* TiNb3O8 (space group Immm), -2% (001) biaxial strain: PBEsol density of states within about 0.4 eV of the Fermi level 0.449 states/eV per atom, energy relative to the unstrained cell 16.37 meV/atom, mean in-plane stress, positive in tension -11.53 GPa
* Nb2WVO8 (space group C2/m), +1.6% (100) biaxial strain, out-of-plane dimension fixed: revPBE (remark: not the ground state) density of states within about 0.4 eV of the Fermi level 0.556 states/eV per atom, spin polarisation near the Fermi level 13.35 %, largest spin moment on one atom 2.008 μB